Simulation summary

Q: What does DD-r2SCANH+SOC give for Li2SiS3 [Cc]?
A: The calculated energy band gap is 5.2 eV.

Task: estimate the r2SCANh result for RbAgSe [#129].
Answer: calculated energy band gap 1.5 eV

Task: estimate the M06-SX result for CaAuGe [P-6m2].
Answer: calculated energy band gap 0.0 eV

Task: estimate the HSE result for Hg4Zn4Se5S3 [P1].
Answer: calculated energy band gap 1.2 eV

Q: What does evGW0@r2SCAN give for CsRbHCl [#160] (+1.6% biaxial strain parallel to (0001), zero out-of-plane strain)?
A: The calculated energy band gap is 6.1 eV.

Task: estimate the TASK result for ordered Sn0.25Si0.75 [#156].
Answer: calculated energy band gap 0.5 eV

Q: What does r2SCAN+D3(BJ)+SOC give for Na4RaP2 [R-3m] (-1% uniaxial strain along [1-100])?
A: The calculated energy band gap is 1.3 eV.

Q: What does HSE give for Sc2GaN3 [I4/mmm]?
A: The calculated energy band gap is 1.5 eV.